Simulation summary

DFT (r2SCAN) gives FeTi<sub>3</sub> [Immm, #71] an elongation of the equilibrium shape of 1.01, a flatness of the equilibrium shape of 1.09, a share of the equilibrium shape on its main form of face of 30 %, a mean surface energy of the equilibrium shape of 2.11 J/m², a formation energy of a 5 nm particle of 0.169 eV per atom and a sphericity of the equilibrium shape of 0.97.